Computed values

| formula | symmetry | system | method | remark | result |
|---|---|---|---|---|---|
| Cu2ZnSnSeTe3 | Cm | +1% biaxial strain in the (001) plane | HSE06 hybrid DFT | doubtful | calculated smallest direct gap 0.549 eV |
| CsGeSbCl6 | P312 | on the lattice of CsGeSbBr6 | r2SCAN meta-GGA | - | calculated smallest direct gap 3.079 eV |
| Al₃InSb₂As₂ | Cm | -1.6% biaxial strain in the (010) plane | HSE06 hybrid DFT | - | calculated smallest direct gap 0.695 eV; energy relative to the unstrained cell 5.556 meV/atom; mean in-plane stress, positive in tension -2.056 GPa |
| SrAl2Se4 | Cccm | - | r2SCAN meta-GGA | - | calculated smallest direct gap 3.754 eV |
| SnCd₃SeTe₃ | R3m | on the lattice of Cd3ZnSeTe3 | r2SCAN meta-GGA | - | calculated smallest direct gap 1.099 eV |
| BiCaO₃ | R3 | at 5 GPa | HSE06 hybrid DFT | - | calculated smallest direct gap 3.445 eV |
| Al₅P₂As₃ | I-4m2 | - | PBEsol+D3(BJ) | - | calculated smallest direct gap 1.460 eV |
| Zn₄AsPN₆ | Cm | +2% biaxial strain in the (010) plane, other dimensions held | HSE03 | - | calculated smallest direct gap 3.384 eV |
| AlGeO₃ | P-31m | - | GW (G₀W₀@r2SCAN) | - | calculated smallest direct gap 6.211 eV |
| TiCsO₆Br | P312 | on the lattice of CsTiO6I | GW (G₀W₀@PBE) | - | calculated smallest direct gap 2.729 eV |
| KAsS₂ | P-3m1 | - | HISS | - | calculated smallest direct gap 2.704 eV; hole mass (harmonic mean over directions) 0.824 m_e; shear modulus (Hill average) 31.99 GPa; Young's modulus (Hill average) 79.76 GPa; elastic constant C11 101.5 GPa; elastic constant C12 30.13 GPa |
| Pb2AlNbO6 | Pmm2 | - | HSE12 | - | calculated smallest direct gap 3.306 eV |
| Mo₃WSSe₇ | P3m1 | at 1.5 GPa | rVV10 | - | calculated smallest direct gap 0.813 eV |
| Cu₂GeS₂Te | Imm2 | at 12 GPa | r2SCAN meta-GGA | - | calculated smallest direct gap 0.921 eV |
| GaBa₂O₃Br | P4/nmm | on the lattice of Ba2InO3Br | evGW0@r2SCAN | - | calculated smallest direct gap 3.244 eV |
| ZnCaBr₂ | R-3m | - | GW (G₀W₀@HSE06) | - | calculated smallest direct gap 5.524 eV |
| AlGaBP₃ | Imm2 | on the lattice of GaAlBAs3 | revM06 | - | calculated smallest direct gap 3.182 eV |
| PbCa₂Br₆ | C2/m | +2.4% biaxial strain in the (001) plane | GW (G₀W₀@PBE) | - | calculated smallest direct gap 4.986 eV |
| NbIrSn | F-43m | -1.6% biaxial strain in the (001) plane | TASK | - | calculated smallest direct gap 1.395 eV |
| Ni₃NCl₂I | Pm | - | HSE06 hybrid DFT | doubtful | calculated smallest direct gap 1.219 eV; largest spin moment on one atom 1.525 μB |
| K₃CsS₂ | P-4m2 | - | HSE06 hybrid DFT | - | calculated smallest direct gap 3.106 eV |
| BiSb₃O₈ | C2 | +3% biaxial strain in the (001) plane, other dimensions held | MS1 | - | calculated smallest direct gap 2.326 eV |
| Zn2HgS3 | I212121 | - | HSE06 hybrid DFT | - | calculated smallest direct gap 1.640 eV; hole mass (harmonic mean over directions) 0.393 m_e |
| BeCu2SiS4 | I-42m | +2% biaxial strain in the (100) plane | r2SCAN+D4 | - | calculated smallest direct gap 1.974 eV |